First-principles data

DFT (r2SCAN) gives CrCoRh₄Ga₂ [P4/mmm] a saturation magnetisation μ_0M_s of 0.56 T and a spin polarisation at the Fermi level of 75 %.